Computed values

gaseous W(GeH3O)(OH)Cl2 by PBE0-D3(BJ)//ωB97X-D3(BJ) (remark: strong spin-orbit coupling is left out) => ΔEST (singlet minus triplet) 27.4 kJ mol⁻¹
Mo interface diffusion at the Rh(111) ∥ α-Al2O3(0001) CSL interface (Al-terminated), commensurate 3:1 interface supercell, rotated 30°, Al2O3 strained -2.2%/-2.2% by RPBE (remark: the same calculation in r2SCAN missed its lab check; an idealized interface; the cell's two interfaces act on each other across the thin layer) => segregation energy from the energetically most favorable site in bulk rhodium (negative if exothermic) -0.28 eV
hafnium oxide (HfO2) [Pca2_1, orthorhombic], C dopant on an O site (C_O), 3-fold Hf-coordinated O site, mean distance 2.10 Å, total magnetic moment 0 μB for q = 0 and 1 μB for q = -1, metastable configuration for q = -1 by HISS (remark: a lower electronic state was found; such values missed their lab check) => reorganization energy in charge state 0, from the optimized geometry of charge state -1 1.31 eV, reorganization energy in charge state -1, from the optimized geometry of charge state 0 3.51 eV
bare rutile GeO2(110), ordered monolayer of the carboxylic acid C11H5F17O2 (R-COOH → RCOO* + H*, R = 1H,1H,2H,2H-perfluorodecyl, H* on a surface anion), 2.24 molecules per nm², 2 per cell by rev-vdW-DF2 (remark: this kind of calculation missed its lab check; sensitive to the slab's thickness) => monolayer thickness d between the uppermost atoms of the uncoated substrate and of the molecules, neglecting H 10.5 Å
copper (Cu) [Fm-3m, cubic], Ni-F complex formed by replacing two Cu atoms with one Ni and one F, 108-site supercell, pair separation 2.09 Å, lattice-site separation 2.53 Å, 4 common host neighbors by r2SCAN (remark: this method missed its lab check on indium's pairs in Cu and Ag) => binding energy Eb (positive values indicate an attractive interaction) -0.114 eV
Ti transport along the (11-23)/[1-100] symmetric tilt grain boundary in hexagonal close-packed Ru by PBEsol (remark: the same calculation in r2SCAN missed its lab check) => substitutional Ti energy relative to the most stable Ti site there 0.00 eV, ΔE(Ti_Ru–V_Ru) vs. the lowest-energy Ti configuration there 1.63 eV, interstitial or interstitialcy Ti defect energy, with the most stable Ti state there as zero 1.87 eV
HfZrO4 [Pc], La on Hf's site next to interstitial H, polar orthorhombic phase, Hf and Zr in alternate (001) planes, charge -2, atom: Zr with 7 O at 2.01 to 2.29 Å and 1 H at 2.02 Å, 2.0 Å from the defect by HSE06 ΔSCF on r2SCAN geometries (remark: such values missed their lab check, which had only other elements) => Zr 3d core-level binding energy shift from the defect-free crystal -0.72 eV
Si2N2O (amorphous, surface groups per nm²: 1.7 NH2, 3.4 OH, 3.4 NH), etch step (*O)SiF3 + HCl(g) → *OH + SiClF3(g) (HCl breaking the last Si-O back bond; once the site has reacted with 2 HF; the site also has a dative bond to *NH2), at the Si whose 1.77 Å bond ruptures, initially bound to F at 1.64, 1.64 and 1.67 Å, N at 1.75 Å and O at 1.77 Å, lateral cell area 1.18 nm² by RPBE//r2SCAN+rVV10 (remark: not checked against measurements; its edge-sharing tetrahedra may be unusually reactive; one patch of a glass that a learned potential made; one site of one small amorphous model; the reference surface relaxed to a lower form; the surface is metastable, as it has a lower form) => E_rxn (non-interacting products minus non-interacting reactants) -0.78 eV
zinc-blende-structure ZnS(110) with one H2S on each top Zn, two intact for every one split into SH and H, reaction S-H* + InMe3 → S-InMe2* + CH4 (first ligand exchange), surface supercell of 1.22 nm² by HSE06-D3(BJ)//r2SCAN+rVV10 (remark: r2SCAN+rVV10 missed its lab check on barriers) => Ea from the adsorbed state 0.29 eV, saddle-point energy relative to the separated reactants -0.68 eV, activation energy of the reverse reaction starting from the adsorbed products 2.28 eV, maximum uphill energy along the full pathway through desorption, from any state to any later one 0.29 eV
bare GaP(110), recoil ejection of P from the surface, kick along the outward normal to the P atom, which has 4 P-Ga bonds to the surface and lies 2.13 Å below the highest atom, 1.25 nm² cell at 0 K, one trajectory after a recoil of 11.29 eV by r2SCAN molecular dynamics => potential energy gain after 65.72 fs 7.20 eV, potential energy gain after 77.92 fs 7.63 eV, potential energy gain after 96.17 fs 8.46 eV, potential energy gain after 115.81 fs 8.45 eV, potential energy gain after 135.89 fs 7.91 eV
sapphire (alumina), Ca dopant on an Al site complexed with an Y dopant on an Al site (Ca_Al–Y_Al), lowest-energy configuration for each charge state by HSE06 (remark: not checked against measurements) => (0/-1) thermodynamic transition level above the valence band edge 1.19 eV, dε(0/-1)/dP, referenced to the VBM 4 meV/GPa, rate of change with pressure of EC − ET for the (0/-1) level 47 meV/GPa
unmodified nickel (111), ordered monolayer of the amine C8H19N (R-NH2 → RNH2*, R = octyl) by optB88-vdW on rev-vdW-DF2 geometries (remark: this kind of calculation missed its lab check; at one density or more, not every molecule is bonded to the surface) => most favourable monolayer density in terms of energy per molecule (of 3.85, 4.81 and 5.5) 3.85 molecules/nm²
amorphous Ga-Zn-O with Ga:Zn = 1:2, O atom (bonded to 1 Ga and 3 Zn; 3.78 Å from the defect) at an O vacancy holding two H (charge +2; as one H on metal and a hydroxyl; the missing O was bonded to 2 Ga and 1 Zn; nearest metals Ga at 1.9 Å, Ga at 1.9 Å, Ga at 2.9 Å, Zn at 3.0 Å and Zn at 3.3 Å) by r2SCAN (remark: not checked against measurements; a learned potential made the glass; without the cell's charged background, about 0.2 eV higher per unit of positive charge; with the core hole its sign may differ) => initial-state contribution to the O 1s binding energy shift from the average over O atoms in the defect-free film 0.19 eV, O 1s binding energy shift without final-state effects, relative to the same atom in the absence of the defect -0.24 eV
m-zirconia, Nb dopant on a Zr site complexed with a F interstitial (Nb_Zr–F_i), charge -1, spin 1/2, about C1 symmetry, nucleus: Zr with 7 O at 2.04 to 2.30 Å, 3.8 Å from the atom with the most spin by PBEsol on HSE06 geometries (remark: not checked against measurements) => ⁹¹Zr quadrupole coupling constant CQ -27.3 MHz
interstitial H in non-crystalline In-W oxide of metal ratio In:W = 5:1, 165-atom model no. 6, EF = E_CBM, chemical potential from ½H2 by HSE06 (relaxed in HSE06) (remark: a learned potential made the glass; not checked against measurements) => formation energy at the most stable site in charge state +1 -0.98 eV, formation energy E_f at the most favorable site for charge -1, with the -1 state restricted to the hydride 0.39 eV
amorphous Ga2O3, O atom (bonded to 3 Ga at 1.82 to 2.00 Å) (the 2nd highest in coupling of 3 such), defect-free, quenched sample 8 by LAK on r2SCAN geometries (remark: such values missed their lab check; a learned potential made the glass) => nuclear quadrupole coupling constant C_Q of ¹⁷O 4.48 MHz